First-principles data

At the LDA on r2SCAN+rVV10 geometries level, an isolated slab of 4 cation layers cleaved from bulk rutile TiO2 (P42/mnm) along the (110) plane (+2% in-plane biaxial strain, unpassivated) (remark: not checked against measurements; these methods wrongly put other TiO2 phases below rutile) shows an energy relative to the bulk rutile (P42/mnm) phase without strain of 322.2 meV per cation and an energy of the equally strained crystal that it was cut from relative to the bulk rutile (P42/mnm) phase without strain of 87.8 meV per cation.